Calculated properties

EAM (force field) run on Pt2AuAg [#25] (remark: without LO-TO splitting) finished: highest-frequency Γ mode without LO–TO splitting = 193 cm-1
PET-MAD-S 1.6 (machine-learned potential) run on Ga2AlSb3 [#156] (remark: without LO-TO splitting) finished: highest-frequency Γ mode without LO–TO splitting = 329 cm-1
r2SCAN run on LuW6Sn6 [#191] (remark: doubtful: it includes the strain energy of another functional's geometry) finished: ΔE_f = 0.20 eV per atom
PBEsol run on Ta2W2CN3 [#44], uniaxial strain ∥ [100]: -1.2% finished: atomic volume = 10.4 Å^3/atom
WC run on ordered Zn0.5Hg0.5Br2, two-dimensional (2D) nanosheet finished: ΔE_f = -0.84 eV per atom
r2SCAN run on Cu2PdSn [#11], +1% isotropic strain within the (001) plane finished: lattice parameter along the a axis = 4.847 angstrom, lattice parameter b = 4.495 angstrom, lattice parameter c = 5.472 angstrom, theoretical density = 9.814 g/cc, average nearest-neighbor distance = 2.620 angstrom, d_min(Pd–first shell) = 2.719 angstrom
HSE06@PBE run on Mg2CdZnO4 [Pm], +0.8% biaxial strain in the (001) plane finished: calculated minimum vertical band gap = 2.664 eV
PBEsol run on RuCo2NiSi8 [R3m] finished: electronic DOS in a window of about ±0.4 eV centered on the Fermi energy = 0.324 states/eV per atom